First-principles data

According to rev-vdW-DF2//r2SCAN+rVV10, the reaction O-AlEt2* + H → O-AlEt* + C2H6 (ligand's removal by a hydrogen atom; following O-H* + AlEt3 → O-AlEt2* + C2H6; the grafted Al is bonded to one O and one OH of the surface) on (101) surface of α-cristobalite SiO2 with 4.9 Q³ silanols per nm² (computational cell spanning 1.63 nm^2) (remark: not checked against measurements) has a forward barrier from the adsorbed state of 0.67 eV, a ΔE‡ relative to separated reactants of 0.61 eV, a reverse barrier from the adsorbed products of 2.03 eV and an effective activation barrier E_eff (maximum height of any state above any preceding state, desorption included) of 0.67 eV.

According to RPBE//r2SCAN+rVV10, the etch step (*Ge)GeH2(OH) + HCl(g) → *GeH + GeH2Cl(OH)(g) (HCl breaking the last Ge-Ge back bond) on Ge(111) with a single hydrogen atom chemisorbed on each first-layer germanium atom (lateral cell size: 1.25 nm²) (remark: r2SCAN+rVV10 missed its lab check on barriers) has a forward barrier from the adsorbed state of 1.76 eV, an E(TS) − E(separated reactants) of 1.63 eV and a reverse barrier from the adsorbed products of 1.89 eV.